r²SCAN+rVV10 gives Si-site Cd (Cd_Si) (site 3 of 7) in 21R-carborundum (R3m) (4.76% Cd doping) (remark: doubtful: the cell isn't fully relaxed) a cell spin magnetic moment of 1.988 μ_B and a maximum site-projected spin moment of 0.308 μ_B. DFT (r2SCAN) gives Al-site Sn (Sn_Al) in Ba3AlN3 (P63/m) (1 out of 6) a lattice parameter a of 8.164 angstrom, a lattice parameter c of 5.660 angstrom, a mean distance between the dopant and its 3 nearest neighbours of 2.070 angstrom and a ΔV/V (per-atom volumes) of 0.722 %. hybrid DFT (HSE06) gives the neutral S vacancy (V_S) (next to 4 Sc) in Sc5CuS8 (F-43m) (pure-element reservoirs, 28-atom supercell) (remark: doubtful: it includes the strain energy of another functional's geometry) a formation enthalpy of 4.59 eV. hybrid DFT (HSE06) gives the (110) Sn2Zr3Se8 surface (C2/m) (t_film = 13.3 Å) a mean nearest-neighbor separation of 2.637 angstrom, a slab thickness between the outermost nuclei of 11.36 angstrom and a shortest nearest-neighbor distance of 2.521 angstrom. hybrid DFT (HSE06) gives a (100) film of FeRh2Ge (about 8 Å thick (on the ordered crystal's own axes), with Mn for the outermost Fe) a calculated bandgap energy of 0.00 eV. DFT (r2SCAN) predicts that Mo2Si3C5 (Imm2) has a N(E) within ~0.2 eV of E_F of 0.300 states/eV per atom. PET-MAD-S 1.6 (machine-learned potential) gives SrCu2Sn (R-3m) (remark: without LO-TO splitting) a highest optical phonon frequency at Γ of 201 cm^-1. DFT (r2SCAN) predicts that Hf-site W (W_Hf) in HfMoN2 (P-6m2) (25% W doping) has a N(E) within ~0.4 eV of E_F of 0.419 states/eV per atom. DFT (r2SCAN) gives the (110) TaW5Mo4 surface (P4/mmm) (t_film = 8.9 Å) a mean nearest-neighbor separation of 2.667 angstrom, a slab thickness between the outermost nuclei of 6.812 angstrom and a shortest nearest-neighbor distance of 2.636 angstrom. r²SCAN+SOC predicts that the (101) surface of Ag2HgI4 (I-42m) (17.0 Å film) (remark: doubtful: it includes the strain energy of another functional's geometry) has a surface energy σ of 0.10 J/m^2. vdW-DF gives P substituting for V in rutile VO2 (P42/mnm) (1 in 8) (remark: doubtful: it includes the strain energy of another functional's geometry) a ΔE_sub of 3.18 eV. hybrid DFT (HSE06) gives a (100)-cut slab of ScZr2Co (thickness ≈ 9 Å, indices referred to the ordered cell, Ir substituted for the outermost Co) a N(E) within ~0.2 eV of E_F of 0.625 states/eV per atom, a spin polarisation near the Fermi level of 0.48 % and a maximum site-projected spin moment of 1.111 μ_B. DFT (PBEsol) predicts that Al-site Cr (Cr_Al) in β-dialuminium titanium pentaoxide (25% Cr doping) has a cell spin magnetic moment of 3 μ_B and a maximum site-projected spin moment of 2.345 μ_B. DFT (PBEsol) gives Yb2Pd5Pt (I4/mmm) a bulk modulus B of 148 GPa. DFT (r2SCAN) predicts that Zr-site Bi (Bi_Zr) in HfZr2NbN4 (P4/mmm) (1 out of 8) has a N(E) within ~0.4 eV of E_F of 0.338 states/eV per atom. DFT (r2SCAN) gives a neutral Pd-on-Pt antisite defect (Pd_Pt) in TaRuPtPd (Pmmm) (simulation box of 32 atoms) an average outward breathing displacement of the defect's nearest neighbours of -0.001 angstrom and a displacement d_max of the most displaced host atom of 0.011 angstrom.